When the initial uptake of tricarbonyl(trimethylenemethane)ruthenium after the inhibitor aniline (100 Pa; a layer with a one-molecule gap in each cell wherever it stays) on bare (0001)-oriented Ru relative to (0001)-oriented β-Si3N4 with surface group densities of 6.0 nm⁻² for OH and 6.0 nm⁻² for NH (precursor partial pressure 10 Pa) is calculated with transition-state theory on optB88-vdW//r²SCAN+rVV10 (no better than guessing on published processes) (remark: r2SCAN+rVV10 missed its lab check on sticking probabilities; first steps on ideal surfaces, not a film's selectivity; the limits are for a further step that takes 1 s or no time; the slab has a lower form; this approach missed its lab check on selectivity; uptake on Ru(0001) may be too high; uptake on hydroxylated Si3N4 may be too low), the lower limit of log10 of the uptake rate on Ru(0001) over that on hydroxylated Si3N4 (250 °C) is 11.2, the lower limit of log10 of the uptake rate on Ru(0001) over that on hydroxylated Si3N4 (350 °C) is 10.2, the upper limit of log10 of the uptake rate on Ru(0001) over that on hydroxylated Si3N4 (250 °C) is 12.5 and the upper limit of log10 of the uptake rate on Ru(0001) over that on hydroxylated Si3N4 (350 °C) is 12.3.